Relaxed structures from a DFT study of Au on Si's site next to Sn on Si's site in Si (Fd-3m)

They can include metastable forms and reference structures, such as a clean host or a free molecule. Learned potentials proposed many of the starting structures, and made any amorphous part.

A periodic cell (AuSi254Sn, net moment 1 μB), relaxed in DD-r2SCAN (8.5% exact exchange):
256
Lattice="-10.8755 10.8755 10.8755 10.8755 -10.8755 10.8755 10.8755 10.8755 -10.8755" pbc="T T T"
Si 9.52 9.519 -9.516
Si 10.887 8.169 -8.155
Si 8.16 10.877 -8.155
Si 9.53 6.814 -6.795
Si 5.44 5.45 -5.437
Si 10.878 5.44 -5.438
Si 8.149 8.16 -5.446
Si 8.156 13.593 -5.441
Si 5.437 16.298 -5.434
Si 4.084 4.084 -4.078
Si 9.52 4.08 -4.076
Si 14.952 4.076 -4.077
Si 6.795 6.804 -4.076
Si 12.232 6.796 -4.076
Si 9.502 9.516 -4.089
Si 6.784 12.236 -4.091
Si 4.077 14.943 -4.075
Si 16.316 2.72 -2.719
Si 8.148 5.434 -2.722
Si 13.587 5.431 -2.718
Si 5.434 8.159 -2.717
Si 10.852 8.151 -2.734
Si 2.718 10.873 -2.717
Si 8.134 10.874 -2.74
Si 5.435 13.589 -2.717
Si 2.723 16.296 -2.706
Si 9.521 1.354 -1.35
Si 14.957 1.359 -1.36
Si 6.791 4.074 -1.358
Si 12.227 4.067 -1.36
Si 4.077 6.796 -1.36
Si 9.505 6.788 -1.363
Si 1.359 9.513 -1.36
Si 6.792 9.518 -1.36
Si 12.211 9.485 -1.362
Si 4.076 12.233 -1.357
Si 9.481 12.24 -1.39
Si 1.364 14.948 -1.35
Si 14.92 6.799 -1.335
Si 10.825 10.862 -0.054
Si 0.001 0.002 -0.002
Si 10.878 -0.004 0.006
Si 16.315 0.001 0
Si 2.716 2.717 -0.002
Si 8.129 2.689 -0.001
Si 13.593 2.714 -0.001
Si 5.432 5.434 0
Si 10.811 5.372 -0.008
Si 16.301 5.442 0.004
Si 13.442 8.052 0.033
Si 2.717 8.154 0
Si 8.149 8.151 -0.004
Si 0.004 10.877 -0.001
Si 5.435 10.876 0.001
Si 2.722 13.591 0.006
Si 8.147 13.598 -0.005
Si 0.029 16.341 -0.001
Si 4.077 -1.359 1.362
Si 9.512 -1.361 1.362
Si 14.953 -1.358 1.357
Si 6.779 1.341 1.363
Si 1.361 1.358 1.359
Si 12.235 1.357 1.361
Si 17.678 1.359 1.358
Si 9.473 4.034 1.362
Si -1.355 4.073 1.357
Si 4.075 4.074 1.36
Si 14.95 4.073 1.36
Si 12.141 6.696 1.363
Si 1.359 6.792 1.358
Si 6.79 6.793 1.358
Si -1.355 9.519 1.36
Si 4.076 9.516 1.357
Si 9.503 9.512 1.359
Si 1.361 12.235 1.361
Si 6.792 12.24 1.359
Si -1.315 14.997 1.362
Si 4.079 14.957 1.362
Si 1.377 17.69 1.363
Si 5.435 -2.717 2.724
Si 10.87 -2.718 2.723
Si 16.312 -2.716 2.715
Si 2.719 0 2.723
Si 8.151 -0.006 2.723
Si 13.593 -0.001 2.718
Si 0.002 2.716 2.72
Si 5.425 2.707 2.721
Si 10.868 2.709 2.719
Si 16.314 2.716 2.715
Si -2.713 5.431 2.718
Si 2.717 5.433 2.72
Si 8.129 5.411 2.716
Si 13.582 5.42 2.719
Si 10.814 8.092 2.711
Si 0.002 8.156 2.715
Si 5.435 8.158 2.714
Si -2.703 10.887 2.719
Si 2.72 10.876 2.717
Si 8.147 10.873 2.714
Si 0.009 13.601 2.719
Si 5.437 13.6 2.723
Si -2.693 16.341 2.716
Si 2.724 16.319 2.723
Si 4.081 -4.077 4.087
Si 9.511 -4.079 4.085
Si 14.953 -4.073 4.078
Si 1.365 -1.355 4.087
Si 6.795 -1.362 4.087
Si 12.233 -1.36 4.078
Si 17.668 -1.357 4.072
Si -1.354 1.358 4.082
Si 4.074 1.353 4.087
Si 9.512 1.353 4.08
Si 14.951 1.358 4.073
Si 1.361 4.072 4.082
Si 6.78 4.064 4.081
Si 12.229 4.065 4.082
Si 17.673 4.075 4.074
Si -1.357 6.796 4.074
Si 4.076 6.801 4.072
Si 9.473 6.761 4.087
Si 14.954 6.776 4.076
Si 12.163 9.364 4.131
Si -4.059 9.515 4.075
Si 1.36 9.518 4.073
Si 6.791 9.516 4.078
Si -1.348 12.24 4.082
Si 4.078 12.236 4.078
Si 9.52 12.226 4.064
Si -4.042 14.997 4.088
Si 1.365 14.957 4.08
Si 2.721 -2.717 5.448
Si 13.592 -2.718 5.438
Si 0.005 0.001 5.448
Si 5.436 -0.003 5.448
Si 10.875 -0.002 5.439
Si 16.305 -0.002 5.43
Si 2.717 2.713 5.448
Si 8.154 2.715 5.438
Si 13.593 2.711 5.438
Si 0.001 5.438 5.434
Si 5.434 5.445 5.429
Si 10.87 5.428 5.439
Si -2.705 8.157 5.441
Si 2.72 8.164 5.43
Si 8.145 8.154 5.439
Si 0.007 10.876 5.438
Si 5.437 10.878 5.438
Si 10.872 10.862 5.43
Si -2.71 13.599 5.439
Si 2.72 13.594 5.438
Si 5.439 -5.432 5.452
Si 8.15 -2.721 5.452
Si 13.603 8.105 5.47
Si -5.387 10.867 5.47
Si 9.516 -6.797 6.796
Si 6.784 -4.065 6.825
Si 12.233 -4.081 6.795
Si 4.077 -1.359 6.814
Si 9.517 -1.358 6.8
Si 14.951 -1.359 6.797
Si 1.369 1.349 6.82
Si 6.797 1.362 6.8
Si 12.237 1.355 6.797
Si -1.361 4.079 6.792
Si 4.077 4.093 6.786
Si 9.513 4.073 6.8
Si -4.079 6.797 6.788
Si 1.358 6.81 6.784
Si 6.79 6.799 6.799
Si 12.231 6.768 6.82
Si -1.35 9.517 6.801
Si 4.078 9.518 6.796
Si 9.51 9.51 6.797
Si -4.05 12.238 6.82
Si 1.363 12.233 6.797
Si 6.8 12.236 6.794
Si 5.443 2.743 8.141
Si 2.72 5.46 8.136
Si 8.154 -5.436 8.161
Si 13.593 -5.437 8.156
Si 5.421 -2.703 8.2
Si 10.873 -2.722 8.157
Si 2.73 -0.011 8.194
Si 8.161 0.006 8.159
Si -0.002 2.721 8.153
Si 10.883 2.719 8.155
Si -2.721 5.439 8.152
Si 8.16 5.446 8.153
Si -5.436 8.154 8.151
Si 0.004 8.159 8.158
Si 5.435 8.16 8.158
Si 10.877 8.156 8.156
Si -8.154 10.872 8.153
Si -2.703 10.871 8.17
Si 2.721 10.876 8.158
Si 8.156 10.876 8.156
Si -5.438 13.592 8.156
Si -0.001 13.586 8.155
Si 6.792 -6.793 9.521
Si 12.234 -6.801 9.51
Si 9.511 -4.074 9.521
Si 6.793 -1.326 9.542
Si 4.109 1.384 9.512
Si 9.526 1.367 9.515
Si -4.084 4.083 9.512
Si 1.354 4.113 9.485
Si 6.806 4.09 9.513
Si -6.796 6.798 9.514
Si -1.365 6.803 9.512
Si 4.076 6.802 9.515
Si 9.52 6.803 9.517
Si -9.515 9.517 9.514
Si -4.08 9.515 9.514
Si 1.361 9.518 9.518
Si 6.798 9.517 9.516
Si -6.799 12.234 9.514
Si 2.732 2.77 10.821
Si 8.158 -8.156 10.871
Si 10.874 -5.44 10.871
Si 8.151 -2.708 10.88
Si 5.54 0.155 10.909
Si 8.222 2.784 10.867
Si -5.44 5.441 10.876
Si -0.004 5.447 10.87
Si 5.443 5.445 10.871
Si -8.149 8.165 10.873
Si -2.723 8.158 10.876
Si 2.718 8.158 10.876
Si 8.16 8.162 10.875
Si -5.446 10.867 10.873
Au 4.235 -1.516 11.947
Si 1.267 1.452 12.074
Si 6.799 -4.081 12.234
Si 6.898 1.453 12.238
Si -1.375 4.094 12.226
Si 4.082 4.091 12.234
Si -4.084 6.802 12.236
Si 1.354 6.803 12.235
Si 6.801 6.804 12.234
Sn 2.73 -0.009 13.542
Si 5.462 -2.745 13.636
Si -0.015 2.733 13.581
Si 5.502 2.781 13.586
Si -2.728 5.446 13.598
Si 2.72 5.447 13.59
Si 1.368 4.074 14.939
Si 4.23 1.433 15.008
Si -4.079 4.082 14.96
Si -2.712 2.716 16.309
Si 2.732 2.723 16.306
Si 0.002 5.431 16.309
Si 4.079 -1.36 17.668
Si 1.371 1.347 17.654
Si 0.006 2.713 19.018
Si -1.356 1.36 20.385

A periodic cell (AuSi254Sn, charge -1), relaxed in DD-r2SCAN (8.5% exact exchange):
256
Lattice="-10.8755 10.8755 10.8755 10.8755 -10.8755 10.8755 10.8755 10.8755 -10.8755" pbc="T T T"
Si 10.885 8.169 -8.159
Si 9.532 6.816 -6.799
Si 6.793 14.955 -6.794
Si 8.144 8.156 -5.451
Si 8.152 13.594 -5.442
Si 5.436 16.293 -5.412
Si 9.522 4.081 -4.075
Si 14.954 4.082 -4.076
Si 6.792 6.797 -4.08
Si 12.232 6.798 -4.085
Si 9.491 9.519 -4.1
Si 6.774 12.235 -4.098
Si 4.074 14.94 -4.058
Si 10.844 8.153 -2.753
Si 5.442 2.719 -2.716
Si 10.879 2.719 -2.715
Si 16.316 2.725 -2.716
Si 2.722 5.431 -2.723
Si 8.153 5.437 -2.719
Si 13.589 5.441 -2.718
Si 5.435 8.156 -2.718
Si 2.719 10.873 -2.72
Si 8.123 10.877 -2.749
Si 5.435 13.585 -2.711
Si 2.716 16.289 -2.689
Si 14.955 1.363 -1.358
Si 6.794 4.078 -1.356
Si 12.232 4.079 -1.355
Si 4.075 6.794 -1.362
Si 9.508 6.798 -1.361
Si 6.794 9.515 -1.361
Si 12.172 9.53 -1.405
Si 4.077 12.227 -1.353
Si 9.471 12.236 -1.403
Si 6.794 14.954 -1.357
Si 9.535 1.359 -1.337
Si 14.932 6.813 -1.349
Si 1.362 14.938 -1.34
Si 10.819 10.898 -0.053
Si 10.888 -0.002 0.015
Si 16.305 0.001 0.008
Si 2.715 2.72 -0.004
Si 8.148 2.709 0.002
Si 13.595 2.722 0.001
Si 5.436 5.44 0.001
Si 10.849 5.418 0.002
Si 13.446 8.117 -0.05
Si 2.719 8.156 -0.001
Si 8.159 8.162 0.005
Si 0.003 10.874 -0.002
Si 5.44 10.874 0.003
Si 2.721 13.583 0.012
Si 8.153 13.595 -0.004
Si 0.014 16.325 0.003
Si 4.079 -1.359 1.359
Si 9.519 -1.364 1.363
Si 14.949 -1.362 1.364
Si 20.39 -1.357 1.358
Si 1.356 1.361 1.356
Si 6.791 1.351 1.36
Si 12.24 1.362 1.366
Si 17.671 1.363 1.358
Si 4.075 4.077 1.356
Si 9.496 4.064 1.363
Si 14.947 4.083 1.366
Si 1.358 6.796 1.355
Si 6.795 6.798 1.358
Si 12.174 6.772 1.38
Si -1.356 9.521 1.363
Si 4.078 9.517 1.358
Si 9.525 9.517 1.362
Si 1.36 12.23 1.365
Si 6.8 12.234 1.362
Si -1.336 14.978 1.363
Si 4.081 14.952 1.363
Si 1.37 17.683 1.36
Si 5.439 -2.719 2.718
Si 2.717 0.001 2.716
Si 8.158 -0.003 2.719
Si 13.591 -0.002 2.721
Si 19.029 0.001 2.716
Si -0.003 2.721 2.717
Si 5.425 2.708 2.716
Si 10.876 2.721 2.72
Si 16.312 2.722 2.718
Si -2.72 5.441 2.724
Si 2.718 5.439 2.716
Si 8.127 5.414 2.722
Si 13.59 5.445 2.723
Si 0.002 8.157 2.718
Si 5.44 8.163 2.716
Si -2.715 10.879 2.721
Si 2.721 10.877 2.72
Si 8.163 10.873 2.718
Si 0.003 13.595 2.72
Si 5.442 13.595 2.722
Si -2.693 16.339 2.721
Si 2.722 16.314 2.719
Si 10.827 8.125 2.757
Si 4.082 -4.079 4.079
Si 1.363 -1.353 4.078
Si 6.801 -1.364 4.079
Si 12.235 -1.365 4.078
Si 17.662 -1.36 4.069
Si -1.362 1.361 4.075
Si 4.072 1.354 4.078
Si 9.518 1.359 4.076
Si 14.947 1.362 4.073
Si 1.359 4.078 4.075
Si 6.777 4.063 4.076
Si 12.23 4.084 4.083
Si -1.353 6.798 4.081
Si 4.077 6.807 4.068
Si 9.474 6.763 4.081
Si 14.933 6.772 4.139
Si 12.191 9.416 4.122
Si -4.033 9.53 4.141
Si 1.359 9.522 4.075
Si 6.8 9.519 4.08
Si -1.358 12.239 4.084
Si 4.081 12.237 4.081
Si -4.041 14.988 4.078
Si 1.362 14.954 4.078
Si 5.442 -5.437 5.442
Si 2.72 -2.719 5.435
Si 8.159 -2.726 5.439
Si 13.591 -2.727 5.438
Si -0.003 0.002 5.435
Si 5.44 -0.002 5.434
Si 10.88 -0.001 5.433
Si 16.298 -0.002 5.425
Si 2.717 2.719 5.434
Si 8.158 2.718 5.432
Si 13.593 2.721 5.437
Si 0.003 5.439 5.435
Si 5.435 5.45 5.423
Si 10.868 5.438 5.445
Si 2.721 8.169 5.428
Si 8.149 8.153 5.444
Si 10.865 10.829 5.448
Si 0.003 10.877 5.441
Si 5.441 10.879 5.441
Si -2.714 13.6 5.446
Si 2.721 13.596 5.44
Si -5.435 16.31 5.438
Si 0.002 16.314 5.434
Si 13.555 8.125 5.486
Si -2.686 8.153 5.469
Si -5.385 10.898 5.494
Si 6.792 -4.072 6.809
Si 12.231 -4.093 6.792
Si 4.074 -1.354 6.794
Si 9.524 -1.362 6.789
Si 14.95 -1.364 6.794
Si 1.354 1.364 6.795
Si 6.8 1.363 6.787
Si 12.237 1.359 6.795
Si -1.363 4.081 6.791
Si 4.074 4.102 6.773
Si 9.514 4.075 6.799
Si -4.077 6.798 6.805
Si 1.361 6.816 6.781
Si 6.79 6.8 6.798
Si 12.232 6.763 6.839
Si -1.338 9.519 6.821
Si 4.08 9.519 6.798
Si 9.494 9.515 6.819
Si -4.035 12.236 6.842
Si 1.362 12.236 6.8
Si 6.803 12.24 6.798
Si 8.17 0.006 8.143
Si 5.445 2.753 8.117
Si 2.716 5.464 8.131
Si 8.157 -5.438 8.156
Si 5.426 -2.704 8.169
Si 10.874 -2.726 8.154
Si 2.717 0.004 8.153
Si -0.008 2.725 8.151
Si 10.881 2.718 8.155
Si -2.719 5.437 8.16
Si 8.157 5.443 8.156
Si -5.443 8.162 8.154
Si 0.013 8.156 8.169
Si 5.433 8.156 8.162
Si 10.869 8.153 8.163
Si -2.689 10.877 8.189
Si 2.721 10.877 8.16
Si 8.14 10.874 8.173
Si 9.515 -9.511 9.51
Si 6.789 -6.781 9.524
Si 12.23 -6.801 9.508
Si 9.504 -4.072 9.521
Si 12.234 -1.364 9.512
Si 6.807 -1.339 9.506
Si 4.071 1.425 9.463
Si 9.526 1.363 9.513
Si 1.359 4.113 9.478
Si 6.8 4.085 9.513
Si -6.797 6.798 9.518
Si -1.359 6.797 9.52
Si 4.077 6.794 9.518
Si 9.515 6.8 9.523
Si -4.077 9.515 9.519
Si 1.369 9.516 9.526
Si 6.785 9.518 9.528
Si -6.8 12.234 9.512
Si 5.526 0.165 10.787
Si 2.693 2.754 10.829
Si 10.872 -10.873 10.872
Si 8.154 -8.15 10.873
Si 5.423 -5.417 10.89
Si 10.871 -5.437 10.871
Si 8.144 -2.704 10.887
Si 8.196 2.753 10.868
Si -5.439 5.44 10.877
Si -0.001 5.434 10.873
Si 5.431 5.428 10.882
Si -8.154 8.163 10.873
Si -2.72 8.156 10.878
Si 2.72 8.151 10.882
Si 8.151 8.156 10.88
Si -5.441 10.874 10.873
Si 1.353 1.344 12.096
Si 9.513 -6.794 12.235
Si 6.851 1.425 12.242
Si -1.352 4.065 12.237
Si 4.077 4.056 12.236
Si -4.076 6.794 12.238
Si 1.36 6.787 12.238
Si 6.795 6.794 12.236
Si 6.787 -4.062 12.256
Sn 4.042 -1.251 12.271
Si 0.03 2.677 13.554
Si 5.484 2.754 13.62
Si -2.715 5.431 13.591
Si 2.721 5.422 13.592
Si 0 8.148 13.597
Si 5.431 8.151 13.593
Si 5.487 -2.759 13.742
Au 2.496 0.205 13.817
Si -1.33 1.34 14.946
Si 1.376 4.035 14.937
Si 4.217 1.344 14.959
Si -4.07 4.075 14.959
Si -1.355 6.783 14.957
Si 4.075 6.787 14.953
Si -2.701 2.705 16.302
Si 2.759 2.677 16.282
Si 0.014 5.41 16.298
Si 1.367 1.34 17.643
Si 4.075 -1.359 17.663
Si -1.356 4.072 17.669
Si 4.076 4.065 17.664
Si 2.719 -0.002 19.026
Si 0.011 2.705 19.014
Si 1.357 -1.357 20.389

A periodic cell (AuSi254Sn, charge +1), relaxed in r2SCAN:
256
Lattice="-10.8885 10.8885 10.8885 10.8885 -10.8885 10.8885 10.8885 10.8885 -10.8885" pbc="T T T"
Si 9.536 9.534 -9.529
Si 10.898 8.175 -8.169
Si 8.172 10.889 -8.167
Si 9.541 6.824 -6.802
Si 6.805 9.534 -6.807
Si 6.812 14.95 -6.798
Si 5.443 5.463 -5.443
Si 8.161 8.172 -5.449
Si 13.61 8.161 -5.444
Si 5.453 10.886 -5.432
Si 8.177 13.598 -5.435
Si 5.455 16.277 -5.405
Si 4.087 4.107 -4.076
Si 6.806 6.816 -4.078
Si 12.247 6.802 -4.083
Si 4.086 9.531 -4.075
Si 9.517 9.531 -4.091
Si 6.821 12.244 -4.064
Si 4.083 14.935 -4.054
Si 8.159 5.441 -2.725
Si 13.6 5.418 -2.737
Si 5.447 8.172 -2.714
Si 10.863 8.162 -2.74
Si 2.722 10.886 -2.714
Si 8.188 10.884 -2.697
Si 5.452 13.589 -2.7
Si 2.725 16.29 -2.687
Si 6.799 4.08 -1.365
Si 12.242 4.061 -1.368
Si 17.694 4.079 -1.361
Si 4.084 6.81 -1.357
Si 9.522 6.798 -1.359
Si 14.966 6.771 -1.374
Si 1.359 9.528 -1.354
Si 12.214 9.536 -1.388
Si 4.081 17.69 -1.364
Si 6.813 9.526 -1.349
Si 4.084 12.237 -1.345
Si 1.359 14.947 -1.336
Si 13.454 8.042 -0.086
Si 2.72 2.725 -0.004
Si 8.143 2.701 -0.008
Si 13.608 2.708 -0.006
Si 5.442 5.445 -0.001
Si 10.848 5.389 -0.012
Si 16.323 5.429 0.009
Si 2.72 8.167 0.004
Si 8.178 8.167 0.008
Si -0.002 10.888 0.006
Si 5.449 10.883 0.011
Si 2.725 13.596 0.018
Si 0.012 16.341 0.002
Si 9.519 -1.358 1.358
Si 14.973 -1.355 1.36
Si 6.789 1.348 1.36
Si 1.365 1.359 1.358
Si 12.242 1.354 1.356
Si 17.7 1.356 1.357
Si 9.498 4.047 1.361
Si -1.352 4.07 1.357
Si 4.08 4.083 1.359
Si 14.969 4.059 1.363
Si 12.19 6.723 1.369
Si 1.359 6.802 1.359
Si 6.808 6.802 1.363
Si -1.361 9.526 1.366
Si 4.085 9.525 1.364
Si 9.546 9.523 1.383
Si 1.359 12.243 1.372
Si 6.81 12.248 1.368
Si -1.343 14.993 1.366
Si 4.085 14.971 1.364
Si 1.369 17.699 1.362
Si 5.44 -2.722 2.724
Si 10.88 -2.712 2.725
Si 16.333 -2.71 2.722
Si 2.72 -0.004 2.721
Si 8.158 -0.003 2.722
Si 13.609 -0.001 2.724
Si 0.006 2.716 2.723
Si 5.426 2.707 2.719
Si 10.881 2.708 2.721
Si 16.338 2.708 2.724
Si -2.708 5.418 2.733
Si 2.721 5.444 2.72
Si 8.131 5.401 2.719
Si 13.608 5.411 2.724
Si 10.82 8.067 2.73
Si -0.001 8.161 2.723
Si 5.447 8.166 2.72
Si 2.723 10.884 2.724
Si 8.173 10.886 2.725
Si 0 13.613 2.725
Si 5.448 13.613 2.724
Si 2.724 16.332 2.723
Si -2.7 16.366 2.717
Si 4.085 -4.087 4.085
Si 9.518 -4.069 4.088
Si 14.971 -4.063 4.087
Si 1.365 -1.36 4.086
Si 6.798 -1.36 4.085
Si 12.245 -1.358 4.087
Si -1.354 1.357 4.084
Si 4.072 1.354 4.085
Si 9.521 1.353 4.084
Si 14.976 1.354 4.09
Si 1.36 4.084 4.082
Si 6.78 4.058 4.085
Si 12.242 4.061 4.09
Si 9.476 6.738 4.097
Si 14.963 6.724 4.142
Si -1.362 6.803 4.086
Si 4.081 6.811 4.075
Si 12.2 9.307 4.131
Si -4.056 9.536 4.118
Si 1.358 9.528 4.079
Si 6.809 9.524 4.083
Si 4.086 12.248 4.079
Si -1.364 12.252 4.083
Si -4.05 15.025 4.09
Si 1.362 14.972 4.084
Si 5.446 -5.446 5.448
Si 0.003 -0.002 5.447
Si 5.438 -0.001 5.446
Si 10.883 -0.001 5.45
Si 2.719 2.724 5.444
Si 8.16 2.713 5.443
Si 0.002 5.443 5.447
Si 5.442 5.453 5.432
Si 2.724 8.175 5.434
Si 8.162 8.156 5.443
Si -0.003 10.887 5.441
Si 5.449 10.891 5.439
Si 10.912 10.852 5.42
Si -2.731 13.613 5.436
Si 2.721 13.604 5.438
Si -0.003 16.332 5.442
Si 10.879 -5.421 5.453
Si 8.155 -2.716 5.453
Si 13.608 -2.712 5.452
Si 13.611 2.708 5.451
Si 10.879 5.415 5.454
Si 13.602 8.068 5.511
Si -2.705 8.162 5.469
Si 9.529 -6.803 6.803
Si 6.798 -4.081 6.816
Si 12.244 -4.069 6.814
Si 4.078 -1.363 6.805
Si 9.521 -1.36 6.812
Si 1.361 1.363 6.807
Si 6.799 1.36 6.804
Si 12.248 1.353 6.811
Si -1.36 4.082 6.81
Si 4.078 4.104 6.787
Si 9.519 4.065 6.813
Si -4.085 6.798 6.81
Si 1.358 6.824 6.791
Si 6.8 6.805 6.805
Si -1.354 9.531 6.815
Si 4.085 9.534 6.797
Si 9.532 9.512 6.8
Si 1.36 12.245 6.798
Si 6.815 12.248 6.799
Si -4.118 12.256 6.775
Si -1.366 14.971 6.804
Si 4.087 14.958 6.796
Si 12.235 6.738 6.856
Si 5.45 2.757 8.137
Si 2.727 5.477 8.144
Si -2.748 10.884 8.144
Si 8.163 -5.445 8.169
Si 13.603 -5.432 8.172
Si 5.428 -2.718 8.179
Si 10.879 -2.716 8.178
Si 2.724 0.002 8.166
Si 8.161 0.005 8.172
Si 0.008 2.725 8.175
Si 10.889 2.713 8.172
Si -2.72 5.441 8.173
Si 8.17 5.449 8.163
Si -5.453 8.167 8.154
Si 0.005 8.171 8.172
Si 5.446 8.179 8.157
Si 10.89 8.156 8.17
Si 2.722 10.889 8.16
Si 8.174 10.887 8.159
Si -5.457 13.611 8.16
Si -0.009 13.598 8.156
Si 5.449 13.606 8.162
Si 12.246 -6.808 9.52
Si 9.516 -4.081 9.534
Si 6.795 -1.356 9.537
Si 4.078 1.416 9.484
Si 9.529 1.36 9.533
Si -4.08 4.08 9.534
Si 1.354 4.136 9.495
Si 6.808 4.097 9.524
Si -1.366 6.816 9.527
Si 4.083 6.829 9.517
Si 9.527 6.805 9.532
Si -4.096 9.526 9.519
Si 1.362 9.534 9.527
Si 6.811 9.53 9.522
Si 12.25 9.524 9.524
Si -6.813 12.248 9.523
Si -1.381 12.244 9.512
Si 4.087 12.245 9.521
Si -1.331 1.367 9.562
Si 5.494 0.142 10.839
Si 2.753 2.814 10.84
Si 8.17 -8.171 10.883
Si 10.884 -5.446 10.886
Si 8.153 -2.718 10.905
Si 0.059 0.005 10.95
Si -2.716 2.722 10.901
Si 8.196 2.757 10.882
Si -5.443 5.445 10.89
Si -0.001 5.463 10.889
Si 5.462 5.487 10.871
Si -8.164 8.166 10.885
Si -2.73 8.172 10.885
Si 2.722 8.178 10.888
Si 8.175 8.179 10.886
Si -10.884 10.891 10.883
Si -5.455 10.883 10.883
Si -0.013 10.886 10.879
Si 5.448 10.889 10.884
Si 1.421 1.515 12.217
Si -1.368 4.106 12.245
Si 4.1 4.15 12.232
Si -4.088 6.81 12.248
Si 1.357 6.825 12.25
Si 6.816 6.829 12.249
Si -6.808 9.524 12.248
Si 6.818 -4.118 12.255
Sn 4.057 -1.412 12.275
Si 6.848 1.416 12.254
Si 8.166 0.002 13.608
Si 0.001 2.758 13.623
Si 5.494 2.815 13.579
Si -2.728 5.457 13.618
Si 2.723 5.473 13.61
Si 5.53 -2.846 13.767
Au 2.492 0.095 13.842
Si 4.116 1.517 14.911
Si -1.338 1.347 14.964
Si -4.076 4.081 14.975
Si 1.357 4.125 14.976
Si 5.383 0.005 16.273
Si -2.706 2.716 16.326
Si 2.71 2.758 16.332
Si 4.061 -1.365 17.675
Si 1.368 1.347 17.67
Si 2.719 -0.002 19.048
Si 0.007 2.716 19.038
Si -1.355 1.36 20.405
